Simulation summary

| formula | space group | case | theory | remark | substitution energy [eV] |
|---|---|---|---|---|---|
| NaAgSc2Te4 | P4/mmm | Br substituting for Te (next to 2 Ag and 4 Sc), 1 in 16 | DFT (LDA) | doubtful: it includes the strain energy of another functional's geometry | -0.5 |
| MoNb₂CN₂ | P6̄m2, No. 187 | In atom occupying a Mo lattice site, substitution level 1/4 | DFT-r2SCAN | - | 3.7 |
| Sn3GeO8 | Immm | In substituting for Sn (site 2 of 2), 1 in 6 | DFT (LDA) | doubtful: it includes the strain energy of another functional's geometry | 2.0 |
| ordered Ga₀.₅In₀.₅N | P3m1, No. 156 | Pb atom occupying an In lattice site, substitution level 1/9 | MACE-MPA-0 (machine-learned potential) | - | 2.0 |
| TaPbS2 | P63/mmc | Bi substituting for Pb, 1 in 8 | DFT-PBEsol | doubtful | 0.3 |
| Cs2AgSbCl6 | I4/mmm | Br substituting for Cl, 1 in 18 | DFT-PBE | doubtful: it includes the strain energy of another functional's geometry | 0.3 |
| ordered Si₀.₅Sn₀.₂₅Ge₀.₂₅ | Pmm2, No. 25 | In atom occupying a Si lattice site (next to 4 Sn), substitution level 1/12 | r²SCAN+rVV10 | doubtful: it includes the strain energy of another functional's geometry | 0.5 |
| Zn6S5Se | P3m1 | As substituting for S (site 3 of 5), 1 in 20 | PBE+D3 | doubtful: it includes the strain energy of another functional's geometry | 2.7 |
| PtNa₂ | Cmcm, No. 63 | Co atom occupying a Pt lattice site, +1.5% biaxial strain in the (101̄0) plane, 1/8 doping | MACE-MPA-0 (machine-learned potential) | - | 2.2 |
| AuLa | Cmcm, No. 63 | Ag atom occupying an Au lattice site, -0.5% biaxial strain in the (001) plane, 1/12 doping | DFT-PBEsol | - | 1.1 |
| SnGe₄C | P3m1, No. 156 | In atom occupying a Sn lattice site, substitution level 1/4 | PET-OMAD-S (machine-learned potential) | - | 0.0 |
| Ni₂CoFeB₄ | Pm, No. 6 | Al atom occupying a Fe lattice site, substitution level 1/4 | MACE-MPA-0 (machine-learned potential) | - | 0.8 |
| ordered Si₀.₅Sn₀.₅ | P3m1, No. 156 | P atom occupying a Sn lattice site (next to 4 Sn), substitution level 1/12 | MACE-MPA-0 (machine-learned potential) | - | -0.2 |
| Al₄CuTi | I4/mmm, No. 139 | Ge atom occupying an Al lattice site, substitution level 1/16 | DFT-PBEsol | - | -0.8 |
| Nb₂TaC₃ | P3̄m1, No. 164 | Ti atom occupying a Nb lattice site, substitution level 1/8 | DFT-PBE | - | -0.7 |
| BiNbLi₂O₆ | R3, No. 146 | W atom occupying a Bi lattice site, substitution level 1/4 | DFT-PBE | doubtful: it includes the strain energy of another functional's geometry | -5.9 |
| In4Al2N5P | Cm | Ge substituting for Al (site 2 of 2), 1 in 4 | DFT-PBEsol | - | 2.6 |
| AgCa | Cmcm, No. 63 | Ga atom occupying an Ag lattice site, substitution level 1/12 | DFT-PBE | - | -0.1 |
| bcc Fe | Im3̄m, No. 229 | substitutional Ti impurity, substitution level 1/32 | SevenNet-l3i5 (machine-learned potential) | - | -0.9 |
| InGaZnO4 | R3m | Al substituting for Zn, 1 in 4 | DFT-PBEsol | - | -2.9 |
| Zr2AlC MAX phase | P63/mmc | P substituting for C, 1 in 8 | DFT (LDA) | doubtful: it includes the strain energy of another functional's geometry | -0.1 |
| 4H hexagonal Ag | - | substitutional Pt impurity (site 2 of 2), substitution level 1/36 | DFT-PBEsol | doubtful: it includes the strain energy of another functional's geometry | 0.1 |
| NbTaTiC₃ | P3m1, No. 156 | Mo atom occupying a Ta lattice site, substitution level 1/4 | DFT-r2SCAN | - | 1.7 |
| Al₅CuTaW | P4/mmm, No. 123 | Zn atom occupying a Cu lattice site, substitution level 1/4 | DFT-PBE | - | -0.5 |